Calculated properties

DFT-r2SCAN predicts that Co1 In2 Ti6 [P-62m] has an In NQCC (absolute value) of 296 MHz and a frequency of the uppermost In NQR line of 49.3 MHz.
r2SCAN+U gives Ga2 I8 Na1 U1 [P2/m] a Ga NQCC (absolute value) of 13.3 MHz and a frequency of the uppermost Ga NQR line of 6.80 MHz.
DFT-r2SCAN gives Ba2MgAu2 [Ibam] a Mg NQCC (absolute value) of 3.04 MHz and a frequency of the uppermost Mg NQR line of 0.909 MHz.
DFT-r2SCAN gives Ge1 Li4 O6 Ru1 [C2] a Ru NQCC (absolute value) of 216 MHz and a frequency of the uppermost Ru NQR line of 64.9 MHz.
DFT-r2SCAN gives Co2 Sn3 Ti3 [P-62m] a Co NQCC (absolute value) of 19.1 MHz, a frequency of the uppermost Co NQR line of 4.09 MHz, a tin electric field gradient (Vzz) of -11.9 ×10²¹ V/m² and a quadrupole asymmetry parameter for tin of 0.56.
r2SCAN+rVV10 gives C9H7NO [P21/c] a N NQCC (absolute value) of 2.96 MHz and a frequency of the uppermost N NQR line of 2.53 MHz.
r2SCAN+U predicts that pyroxene SrMnGe2O6 has a Mn NQCC (absolute value) of 10.2 MHz, a frequency of the uppermost Mn NQR line of 2.74 MHz, a germanium electric field gradient (Vzz) of -11.6 ×10²¹ V/m², a quadrupole asymmetry parameter for germanium of 0.62, a Ge NQCC (absolute value) of 55.2 MHz and a frequency of the uppermost Ge NQR line of 8.91 MHz.
DFT-r2SCAN predicts that Mn2 Rh3 Ti1 [P4/mmm] has a Mn NQCC (absolute value) of 1.46 MHz and a frequency of the uppermost Mn NQR line of 0.438 MHz.